First-principles data

| formula | space group | case | theory | remark | result |
|---|---|---|---|---|---|
| Al2Ge3 | Fmmm | - | r2SCAN | - | density of states N(E) averaged over approximately E_F ± 0.2 eV 0.404 states/eV per atom |
| MoAu4 | C2/m | +2% biaxial strain in the (010) plane, other dimensions held | PET-OMat-S (machine-learned potential) | - | strain energy 12.15 meV/atom; ⟨σ_∥⟩ (tension positive) 5.268 GPa |
| MnCo2InN | P4/mmm | -0.8% uniaxial strain along [001] | HSE06 | - | net spin moment 1.16 μB per atom |
| Sn3Mg4 | Immm | P = 2 GPa | HISS | - | density of states N(E) averaged over approximately E_F ± 0.2 eV 0.294 states/eV per atom |
| Ni8Co4Fe | C2/m | - | PBEsol | - | bulk elastic modulus 232 GPa |
| YCo2P2 | I4/mmm | - | r2SCAN-L | - | net spin moment 0.28 μB per atom |
| Hf2S3Se | Pm | - | revTPSS | doubtful: it includes the strain energy of another functional's geometry | heat of formation -1.55 eV per atom |
| CaFe2O4-type Ti2NaO4 | - | - | PBEsol+SOC | - | density of states N(E) averaged over approximately E_F ± 0.4 eV 0.510 states/eV per atom; highest spin moment of any atom 0.427 Bohr magnetons; maximum on-site orbital magnetic moment (absolute value) 0.009 Bohr magnetons |
| Sn2TiMnGd | I-4m2 | - | PBEsol+SOC | not the ground state; doubtful | density of states N(E) averaged over approximately E_F ± 0.2 eV 0.730 states/eV per atom; highest spin moment of any atom 6.697 Bohr magnetons; maximum on-site orbital magnetic moment (absolute value) 0.084 Bohr magnetons |
| CuAlSnSe4 | Imma | - | r2SCAN | - | conduction-band effective mass 0.13 m0 |
| Pt3SeS5 | R3 | - | M06-SX | - | calculated direct band gap 1.730 eV |
| CsCl-type RhIn | Pm-3m | -1.5% biaxial strain in the (001) plane | HSE06 | - | calculated band gap 0.00 eV |
| Cu3Sr2O5 | Cmmm | - | PBEsol | - | V/N 13.0 Å^3/atom |
| RuSr2S4 | I4/mmm | P = 1 GPa | revTPSS | - | calculated band gap 0.00 eV |
| TaLaN2O | P3221 | - | HSEsol | - | optical absorption threshold at 10 per micron 2.644 eV; reflectance at 589 nm 26.57 %; 589 nm refractive index 3.127; k at 589 nm 0.001; 193 nm refractive index 2.161; k at 193 nm 1.444 |
| ordered GaP0.6As0.4 | C2 | -2% equibiaxial strain in (010) | PBEsol | - | V/N 20.6 Å^3/atom |
| ordered Ga0.375Al0.625N | Pm | Pm atomic arrangement with 58% mixed pairs | SevenNet-0+D3(BJ) (machine-learned potential) | - | V/N 10.8 Å^3/atom |
| Al3ZnAsSe4 | P1 | - | HSE06 | - | heat of formation -0.91 eV per atom |
| ordered GeSe0.5Te0.5 | - | atomically thin sheet, uniaxial Δa/a_0 = +1.5%, with a the shortest lattice vector | GLLB-SC | - | harmonic average of the effective mass of holes over crystal directions 0.138 m0 |
| Cu5NiPt4 | P4/mmm | - | PBEsol | - | heat of formation -0.07 eV per atom |
| RuTiBaO6 | P-31m | P = 4.5 GPa | OFR2 | - | density of states N(E) averaged over approximately E_F ± 0.4 eV 0.720 states/eV per atom |
| ZnCs2Si | Cmcm | -3% equibiaxial strain in (001) | HSE06 | - | d_max from Cs to its first coordination shell 4.305 angstrom; strain perpendicular to the (001) plane 2.798 % |
| C22H12N2O2S | P-1 | P = 1 GPa | rVV10 | - | lowest q = 0 optical phonon frequency ν_opt (minus sign if imaginary) 40.33 1/cm |
| ordered Ni3Si0.5Ge0.5 | P4/mmm | P4/mmm atomic arrangement with 33% mixed pairs | HSE06 | - | calculated band gap 0.00 eV |